Calculated properties

Compound, Space group, System, Functional, Remark, Result
wurtzite GaN, -, "O-F pair (O_N–F_i), charge 0, Cs symmetry, local vibrational mode: the 4th highest of 5, in a phonon gap", DFT (r2SCAN), "its lab check passed, but had no case like this", isotope shift of the harmonic wavenumber (¹⁸O in place of ¹⁶O at the defect's O) -19.7 cm-1
non-crystalline In-Ga oxide of metal composition In:Ga = 1:5, -, "In atom (bonded to 5 O; to 6 O without the defect; 3.22 Å from the defect) at interstitial H (charge +1; as a hydroxyl; nearest metals Ga at 2.4 Å, Ga at 2.5 Å, Ga at 2.9 Å, In at 3.0 Å and Ga at 3.1 Å)", DFT (r2SCAN), "not checked against measurements; a learned potential made the glass; includes a lasting rearrangement of the glass; without the cell's charged background, about 0.2 eV higher per unit of positive charge; with the core hole its sign may differ", initial-state In 1s binding-energy shift (relative to its element's mean in the defect-free film) 0.14 eV; initial-state In 1s binding-energy shift (relative to the same atom without the defect) 0.09 eV
non-crystalline In-Ga oxide of metal composition In:Ga = 1:2, -, "Ga atom (bonded to 5 O; 3.30 Å from the defect) at an O vacancy (charge +2; the missing O was bonded to 2 In and 1 Ga; nearest metals Ga at 2.0 Å, In at 2.1 Å, In at 2.5 Å, In at 3.0 Å and In at 3.2 Å)", DFT (r2SCAN), "not checked against measurements; a learned potential made the glass; without the cell's charged background, about 0.2 eV higher per unit of positive charge; with the core hole its sign may differ", initial-state Ga 1s binding-energy shift (relative to its element's mean in the defect-free film) 0.28 eV; initial-state Ga 1s binding-energy shift (relative to the same atom without the defect) 0.09 eV
W, Im-3m, "random distribution of Ti on the W sublattice, 6.0 per 100 lattice sites", DFT (PBEsol), -, density of states at the Fermi level 0.39 states/(eV atom)
m-HfO2, -, "Ti-Zr pair (Ti_Hf–Zr_Hf), charge -2, spin 1, about C1 symmetry, nucleus: O with 3 Hf at 2.09 to 2.18 Å and 1 Ti at 2.29 Å, 2.29 Å from the atom with the most spin", r2SCAN on HSE06 geometries, in a test radical the isotropic part was over 25% off the all-electron value, isotropic ¹⁷O hyperfine coupling a 0.08 MHz; axial ¹⁷O hyperfine coupling b (A∥ = a + 2b) 0.50 MHz
C-type Sc2O3, -, "Ba replacing Sc (Ba_Sc), on the 8a site with 6 O neighbours at a mean 2.12 Å", r2SCAN with HSE06 band edges + a polaron self-interaction correction, a charge may not be stable; the host's gap may be too narrow; the carriers probably lie mostly on the host's atoms; this method missed its lab check, transition level above valence band (0/-1) 1.16 eV; transition level below conduction band (0/-1) 4.54 eV
hafnium zirconium oxide (HfZrO4), Pc, "C-La pair (C_O–La_Zr), polar orthorhombic phase, Hf and Zr in alternate (001) planes, charge +1, on the O site with 2 Hf at 2.13 to 2.25 Å and 2 Zr at 2.13 to 2.26 Å, atom: O with 1 C at 1.52 Å, 2 Hf at 2.16 to 2.33 Å and 2 Zr at 2.32 to 2.80 Å, 1.5 Å from the defect", r2SCAN ΔSCF, such values missed their lab check, core-level O 1s binding-energy shift (relative to the same site in the perfect crystal) 1.58 eV; core-level O 1s binding-energy shift (relative to the mean over O's sites in the perfect crystal) 1.80 eV; initial-state part of the O 1s shift (relative to the same site in the perfect crystal) 1.69 eV; final-state (screening) part of the O 1s shift (relative to the same site in the perfect crystal) -0.11 eV
bare C54-TiSi2(001), -, "C atom (bonded to 3 H and C; one of 6 alike) of intact adsorbed SiH2(NHtBu)2, coverage 0.64 per nm²", PBEsol ΔSCF on r2SCAN+rVV10 geometries, "its lab check passed, but had no case like this; the thin slab distorts; the surface is metastable, as it has a lower form; at best metastable, as a reacted form is lower; the hole is probably overscreened in this small cell", "core-level C 1s binding energy (from the Fermi level, calibrated to one measured line) 285.37 eV"
bare Cu(100), -, "surface Cu atom (bonded to 8 Cu, and to C of the adsorbate; 0.1 Å above the adsorbate-free surface's top heavy atom; one of 2 alike) beside the adsorbed product of the step ZnEt2 → ZnEt* + Et*, coverage 0.99 per nm²", r2SCAN on r2SCAN+rVV10 geometries, the product may have lower forms, "Bader charge of Cu (ground state) 0.15 e; Bader charge of Cu (with the core hole, counting its charge) 0.64 e"
O vacancy in amorphous In–Ga–Zn–O with a cation ratio In:Ga:Zn of 5:1:6, -, "26 sampled sites that can trap electrons, Fermi level at the conduction band minimum", DD-PBE0, a learned potential made the glass; not checked against measurements, share of sites whose stable charge is 0 73 %; share of sites whose stable charge is +2 27 %
gaseous GeMe(OMe)3, -, name: trimethoxy(methyl)germane, binary-encounter-Bethe (BEB) theory on G0W0 levels//ωB97X-D3(BJ), not checked against measurements, "electron-impact ionization rate coefficient (Maxwellian electrons, kT = 2 eV) 3.2e-16 m³/s; electron-impact ionization rate coefficient (Maxwellian electrons, kT = 3 eV) 3.1e-15 m³/s; electron-impact ionization rate coefficient (Maxwellian electrons, kT = 5 eV) 2.3e-14 m³/s; electron-impact ionization rate coefficient (Maxwellian electrons, kT = 10 eV) 1.3e-13 m³/s"
amorphous indium gallium zinc oxide with an atomic ratio of In:Ga:Zn = 3:2:1, -, "O atom (bonded to 1 In and 2 Ga; 2.93 Å from the defect) at an O vacancy (charge 0; the missing O was bonded to 1 In and 2 Ga; nearest metals Ga at 1.5 Å, Ga at 1.7 Å, In at 2.7 Å, Ga at 3.3 Å and Zn at 3.6 Å)", LAK on r2SCAN geometries, such values missed their lab check; a learned potential made the glass, quadrupole coupling C_Q of ¹⁷O 5.60 MHz
reaction Rh(hfac)(CO)2* → Rh(CO)2* + hfac* on Rh(211) precovered with 5.6 Al per nm², -, "1.78 nm² cell, hfac: hexafluoroacetylacetonate", rev-vdW-DF2, this method missed its lab check on clean surfaces' barriers; DFT didn't follow the whole path, energy of the transition state relative to the gas-phase reactant -3.46 eV
NbAl3 intermetallic, I4/mmm, "(101)-oriented surface, D022 structure, 17.5 Å slab, with a stepped cut in a cell of 5.07 × 7.42 Å at 73°, for the Nb atom 1.64 Å below the outermost atom", DFT (r2SCAN), r2SCAN probably overstates the clean faces' magnetism, Bader charge (the lower of its 2 distinct values) -0.39 e; Bader charge (the higher of its 2 distinct values) -0.34 e; shortest Nb-Al distance (the lower of its 2 distinct values) 2.667 Å; shortest Nb-Al distance (the higher of its 2 distinct values) 2.674 Å; atomic magnetic moment (the lower of its 2 distinct values) 0.32 μB; atomic magnetic moment (the higher of its 2 distinct values) 0.36 μB
W–N bond cleavage in WO2(OH)-NHWO2OH (a cluster model of an oxidized tungsten nitride surface) by H3PO4 in aqueous solution, -, "3 further explicit waters, etchant at 1 mol/L, a path on which the metal first binds the new group", ωB97M-V/SMD//B3LYP-D4, "this method missed its lab check; the vibrations don't confirm a saddle; includes the metal's uptake of water; the metal may hold too few waters; forms with a further bridge, which can be much lower, were left out", electronic energy of the third transition state relative to the separated reactants (W-N breaks) -119.7 kJ/mol
clean MgO(100) surface, -, "ordered monolayer of the amine C10H6F17N (R-NH2 → RNH2*, R = 1H,1H,2H,2H-perfluorodecyl), 2.84 molecules per nm², 1 per cell", r2SCAN+rVV10 on rev-vdW-DF2 geometries, this kind of calculation missed its lab check; such changes were mostly too negative, "change in work function on coating (the step in the vacuum level, with no band bending) -0.51 eV"
"bilayer of α-In2Se3-type Ga2S3, top layer fourfold side down and bottom layer fourfold side up, sliding from AcBbA BcCaB to AcBbA CaAbC stacking", -, "sites lettered from the bottom, anions in capitals", optB86b-vdW, not checked against measurements, peak interlayer shear stress 307 MPa
corundum (Al2O3), -, "Ge-Mg pair (Ge_Al–Mg_Al), charge -1, spin 1/2, about C3 symmetry, nucleus: Al with 6 O at 1.83 to 1.99 Å, 2.83 Å from the atom with the most spin, mean of 3 alike", r2SCAN on HSE06 geometries, this charge is never the stable one; the isotropic part lacks core polarization, isotropic ²⁷Al hyperfine coupling a -4.07 MHz; axial ²⁷Al hyperfine coupling b (A∥ = a + 2b) 0.47 MHz
H-terminated Ge(111) (one H per surface Ge atom), -, "etch step (*Ge)SiH2Cl + HF(g) → *GeH + SiH2ClF(g) (HF breaking the last Si-Ge back bond), 1.25 nm² cell", r2SCAN+rVV10, not checked against measurements, "adsorption energy before reaction (negative if bound) -0.25 eV; reaction energy (from the separated reactants to the separated products) -0.96 eV; reaction energy (from the separated reactants to the adsorbed products, before desorption) -1.16 eV; desorption energy of the gaseous product 0.20 eV"
Ru(CH3C(O)CHC(CH2)O)(acac) adsorbed on Al/Ru-terminated RuAl(110), -, acac: acetylacetonate, rev-vdW-DF2, -, longest C-C bond length within the adsorbate 1.52 Å; longest Ru-O bond length within the adsorbate 2.12 Å; longest C-O bond length within the adsorbate 1.38 Å
gas-phase protolysis MnCp2 + HI → MnCpI + CpH, -, -, transition-state theory with Eckart tunneling on r2SCAN-D4//ωB97X-D3(BJ), the same calculation in ωB97M-V missed its lab check on rates; a ground state's spin is unsure, "log10 of the rate constant in cm³ molecule⁻¹ s⁻¹ (100 °C, high-pressure limit) -13.8; log10 of the rate constant in cm³ molecule⁻¹ s⁻¹ (200 °C, high-pressure limit) -13.6; log10 of the rate constant in cm³ molecule⁻¹ s⁻¹ (300 °C, high-pressure limit) -13.5; log10 of the rate constant in cm³ molecule⁻¹ s⁻¹ (400 °C, high-pressure limit) -13.4"
tetragonal GeO2, -, "Ru replacing Ge (Ru_Ge), net spin 3 μB at charge +1 and 2 μB at charge 0", DFT (r2SCAN), "such barriers missed their lab check, and real ones can be far lower", classical capture barrier from the configuration-coordinate curves (electron capture at charge +1) 0.87 eV; Marcus capture barrier (electron capture at charge +1) 0.91 eV; classical capture barrier from the configuration-coordinate curves (hole capture at charge 0) 0.04 eV; Marcus capture barrier (hole capture at charge 0) 0.04 eV
Hf2=O• dangling bond near the a-HfO2/1L MoS2 interface, -, "1.4 Å into the amorphous HfO2 from interface 2, total charge 0, reaction: O-H + H′2 → O-H′ + HH′", HISS, one path at one site in one model; not checked against measurements, forward barrier 1.41 eV; reverse barrier 1.43 eV; reaction energy (final less initial state) -0.02 eV
amorphous indium gallium zinc oxide with an atomic ratio of In:Ga:Zn = 1:4:1, -, "O atom (bonded to 3 Ga; 2.42 Å from the defect) at interstitial H (charge -1; as a hydroxyl; nearest metals Ga at 2.4 Å, In at 2.4 Å, Ga at 2.5 Å, Zn at 2.6 Å and Ga at 2.7 Å)", HSE06 on r2SCAN geometries, "such values missed their lab check; a learned potential made the glass; metals trap two of the electrons, and in HSE06 such forms are almost never as stable as charge +1", quadrupole coupling C_Q of ¹⁷O 5.20 MHz
(0001) face of beta-Si3N4 carrying 6.0 NH2 sites and 6.0 NH sites per nm², -, "band of the N-H stretch of NH bonded to two Si (one mode per cell) at the reacting site after the step N-H* + HfBr4 → N-HfBr3* + HBr, 1.5 nm² cell", DFT (PBEsol), such values missed their lab check in r2SCAN+rVV10; the product may have lower forms, harmonic wavenumber 3416 cm-1
the reaction Si2H6* → SiH3SiH2* + H* on Si-terminated NbSi2(10-12) precovered with 16.3 F per nm², -, 1.53 nm² cell, RPBE//rev-vdW-DF2, "the surface itself rearranges; it may split as it lands; the layer has a lower arrangement that the search missed; the layer rearranges into a higher form than its reference, and a lower one may exist; may include a further rebuilding of the surface; the reactant is unbound in this method, so this means little", activation barrier from the adsorbed reactant 1.87 eV
InSb (F-43m) with Te replacing 6.25% of the Sb atoms (9.0×10²⁰ cm⁻³), -, "periodic array of neutral dopants, at the undoped r2SCAN+rVV10 lattice, no spin-orbit coupling", DFT (r2SCAN), not checked against measurements, shift of the valence band edge on doping (aligned at the host's cores) -0.114 eV; spectral weight kept by the valence band edge 97 %; share of the valence band edge on Te 3.2 %; shift of the conduction band edge on doping (aligned at the host's cores) -0.119 eV; spectral weight kept by the conduction band edge 99 %; share of the conduction band edge on Te 2.2 %
aqueous reduction reaction [SbOF3(OH)2]²⁻ + 2 H⁺ + 2 e⁻ ⟶ [SbF3(OH)2]²⁻ + H2O, -, -, ωB97M-V/SMD//B3LYP-D4 with 12 explicit outer waters, the method's mean absolute error on like measurements is 0.19 V; a structure keeps a stray imaginary mode, standard reduction potential vs SHE 0.58 V
amorphous Ga-Zn oxide (Ga:Zn = 1:2), -, "Ga atom (bonded to 4 O; 2.29 Å from the defect) at interstitial H (charge -1; as a hydroxyl; nearest metals Ga at 2.3 Å, Zn at 2.4 Å, Zn at 2.6 Å, Zn at 2.7 Å and Zn at 3.0 Å)", DFT (r2SCAN), "not checked against measurements; a learned potential made the glass; metals trap two of the electrons, and in HSE06 such forms are almost never as stable as charge +1; includes a lasting rearrangement of the glass; without the cell's charged background, about 0.2 eV higher per unit of positive charge; with the core hole its sign may differ", initial-state Ga 1s binding-energy shift (relative to its element's mean in the defect-free film) 0.28 eV; initial-state Ga 1s binding-energy shift (relative to the same atom without the defect) 0.47 eV
penetration of atomic oxygen into the silicon-terminated (110) surface of Mo3Si, -, "the most weakly bound atom of an adsorbed layer of 4.4 O atoms/nm² (3 per cell), with the others left on the surface, from its most stable site up to 2.15 Å deep to that 2.15 to 4.3 Å deep", BEEF-vdW on rescaled rev-vdW-DF2 geometries, "not checked against measurements; a host atom moved far off its site; not the effective barrier, as the route passes a lower minimum that would trap the atom", energy of the saddle point relative to the starting site (without zero-point energy) 2.12 eV
initially clean InP(110) after adsorption of 4.1 Br atoms per nm², -, 1.47 nm² cell, r2SCAN+rVV10, "a rebuilt layer, which a real surface needn't reach; this method missed its lab check on level shifts", shift of the vacuum level from the unmodified surface (against the potential deep in the slab) 1.02 eV
"HNMe2 adsorbed on AlN(0001), with OH on three in four of the top Al atoms and H2O on the rest", -, "coverage 1.00 per nm², intact", r2SCAN+rVV10, "the slab has an unscreened polarization field; the surface is metastable, as it has a lower form; at best metastable, as a reacted form is lower in r2SCAN+rVV10", net Bader charge on the adsorbate 0.06 e; vacuum level shift on adsorption -0.31 eV